amorphous multicomponent oxide with In, Ga and Zn cations in a mole ratio of 2:3:1, Ga atom (neighbours O at 1.87, 1.87 and 1.99 Å; nearest metal Ga at 2.82 Å; 1.98 Å from the defect) with the most spin in its sphere at an O vacancy holding one H (charge 0; as H on metal; the missing O was bonded to 2 In and 2 Ga; nearest metals Ga at 2.0 Å, Ga at 2.0 Å, In at 2.5 Å, In at 2.5 Å and In at 3.5 Å) / r2SCAN (remark: a learned potential made the glass; this form is never the stable one in HSE06) / net s spin on the atom (in its PAW sphere) 0.161 electrons / net p spin on the atom (in its PAW sphere) 0.128 electrons / net d spin on the atom (in its PAW sphere) 0.000 electrons
InGaZnO4 quenched into the amorphous state at 270 K ps⁻¹, Zn atom (neighbours O at 1.94, 2.07 and 2.08 Å; nearest metal In at 2.82 Å; 1.66 Å from the defect) with the most spin in its sphere at an O vacancy with one H 3.0 Å away (charge 0; as H on metal; the missing O was bonded to 1 In, 1 Ga and 1 Zn; the metals nearest to the vacant site are Zn at 1.7 Å, In at 2.1 Å, Ga at 2.5 Å, Zn at 3.2 Å and Zn at 3.5 Å) / HSE06 on r²SCAN geometries (remark: a learned potential made the glass; this form is never the stable one in HSE06) / net s spin on the atom (in its PAW sphere) 0.092 electrons / net p spin on the atom (in its PAW sphere) 0.061 electrons / net d spin on the atom (in its PAW sphere) 0.002 electrons
amorphous Ga-Zn-O with Ga:Zn = 5:1, Zn atom (neighbours O at 1.91, 2.00 and 2.12 Å; H at 1.73 Å; nearest metal Ga at 3.24 Å; 1.73 Å from the defect) at an O vacancy holding one H (charge 0; as H on metal; the missing O was bonded to 2 Ga and 1 Zn; nearest metals Ga at 1.6 Å, Ga at 1.9 Å, Zn at 2.3 Å, Ga at 3.0 Å and Ga at 3.3 Å) / HSE06 on r²SCAN geometries (remark: a learned potential made the glass; this form is never the stable one in HSE06) / net s spin on the atom (in its PAW sphere) 0.026 electrons / net p spin on the atom (in its PAW sphere) 0.030 electrons / net d spin on the atom (in its PAW sphere) 0.011 electrons
amorphous Ga2O3, Ga atom (neighbours O at 1.85, 1.87, 1.89, 1.97 and 2.12 Å; nearest metal Ga at 3.00 Å; 4.21 Å from the defect) at an O vacancy with one H 2.1 Å away (charge 0; as H on metal; the missing O was bonded to 2 Ga; the metals nearest to the vacant site are Ga at 1.2 Å, Ga at 2.2 Å, Ga at 3.2 Å, Ga at 3.5 Å and Ga at 3.5 Å) / r2SCAN (remark: a learned potential made the glass; this form is never the stable one in HSE06) / net s spin on the atom (in its PAW sphere) 0.001 electrons / net p spin on the atom (in its PAW sphere) 0.001 electrons / net d spin on the atom (in its PAW sphere) 0.001 electrons
amorphous Ga-Zn-O with Ga:Zn = 2:1, Zn atom (neighbours O at 1.96, 1.99 and 2.36 Å; nearest metal Zn at 2.86 Å; 1.81 Å from the defect) with the most spin in its sphere at an O vacancy (charge +1; the missing O was bonded to 2 Ga and 2 Zn; nearest metals Zn at 1.8 Å, Zn at 1.8 Å, Ga at 2.1 Å, Ga at 2.4 Å and Ga at 3.5 Å) / LAK on r²SCAN geometries (remark: a learned potential made the glass; this form is never the stable one in HSE06) / net s spin on the atom (in its PAW sphere) 0.105 electrons / net p spin on the atom (in its PAW sphere) 0.057 electrons / net d spin on the atom (in its PAW sphere) 0.004 electrons